Computed values

quartz (silica) (space group P3₂21), C interstitial defect (Cᵢ), charge 0, C1 symmetry, local vibrational mode: the 2nd highest of 2, an asymmetric Si-C-Si stretch, in a phonon gap / DFT (r2SCAN) / share of the mode's kinetic energy (on the defect's C) 0.69 / share of the mode's kinetic energy (on a Si 1.87 Å from the defect's C, the higher in share of 2 such) 0.08 / share of the mode's kinetic energy (on a Si 1.87 Å from the defect's C, the lower in share of 2 such) 0.08 / angle of the motion from the c axis (for the defect's C) 52 degrees
anatase (titanium dioxide), vacancy–H defect pair (Va_Ti–Hᵢ), charge -3, C1 symmetry, local vibrational mode: the 2nd highest of 2, a bend or wag of H across its bond to O / DFT (r2SCAN) / share of the mode's kinetic energy (on the defect's H) 0.90 / share of the mode's kinetic energy (on an O 0.99 Å from the defect's H) 0.07 / angle of the motion from the c axis (for the defect's H) 32 degrees